At the ωB97X-D3(BJ) level, the saddle point for the gas-phase WO(CH3O)Cl3 + CH3OH → WO(CH3O)2Cl2 + HCl protonolysis reaction (along the singlet reaction coordinate) shows a d(W–Cl) of the breaking bond of 2.83 angstrom, a bond order (Mayer) of the W–Cl bond undergoing cleavage of 0.39, a d(H–O) of the breaking bond of 1.31 angstrom, a bond order (Mayer) of the H–O bond undergoing cleavage of 0.31, a length of the forming W–O bond of 1.99 angstrom and a Mayer bond order (MBO) of the W–O bond being formed of 0.78.

According to ωB97X-D3(BJ), the WO2Cl2 + AlH(CH3)2 → WH(O)2Cl + Al(CH3)2Cl ligand-exchange transition state in the gas phase (singlet PES, step 2/2) has a d(W–Cl) for the bond broken by the reaction of 2.63 angstrom, a bond order (Mayer) of the W–Cl bond broken on going from reactants to products of 0.41, a d(Al–H) for the bond broken by the reaction of 2.19 angstrom, a bond order (Mayer) of the Al–H bond broken on going from reactants to products of 0.11, a d(W–H) for the bond formed by the reaction of 1.73 angstrom and a Mayer bond order of the W–H bond formed in the reaction of 0.82.

According to ωB97X-D3(BJ), the gas-phase ligand exchange WO2Cl2 + AlH(CH3)2 → WH(O)2Cl + Al(CH3)2Cl has a d(W-Cl) for the reacting bond of reactant 1 of 2.25 angstrom, a Mayer bond order in reactant 1 of the W–Cl bond involved in the reaction of 1.09, a Hirshfeld charge of W in the first reactant of 0.78 e, a reacting Al-H bond distance in reactant 2 of 1.59 angstrom, a Mayer bond order in reactant 2 of the Al–H bond involved in the reaction of 0.94 and an Al Hirshfeld charge (reactant 2) of 0.55 e.

At the ωB97X-D3(BJ) level, the WH2Cl4 + SiH4 → WH3Cl3 + SiH3Cl ligand-exchange transition state in the gas phase (along the singlet reaction coordinate) shows a d(W–Cl) of the breaking bond of 2.41 angstrom, a bond order (Mayer) of the W–Cl bond undergoing cleavage of 0.76, a d(Si–H) of the breaking bond of 1.65 angstrom, a bond order (Mayer) of the Si–H bond undergoing cleavage of 0.39, a length of the forming W–H bond of 1.74 angstrom and a Mayer bond order (MBO) of the W–H bond being formed of 0.50.

At the ωB97X-D3(BJ) level, the WO2Cl2 + BBr3 → WO2BrCl + BBr2Cl ligand-exchange transition state in the gas phase (singlet PES, step 1/2) shows a d(W–Cl) for the bond broken by the reaction of 2.35 angstrom, a bond order (Mayer) of the W–Cl bond broken on going from reactants to products of 0.81, a d(B–Br) for the bond broken by the reaction of 1.99 angstrom, a bond order (Mayer) of the B–Br bond broken on going from reactants to products of 1.05, a d(W–Br) for the bond formed by the reaction of 2.86 angstrom and a Mayer bond order of the W–Br bond formed in the reaction of 0.34.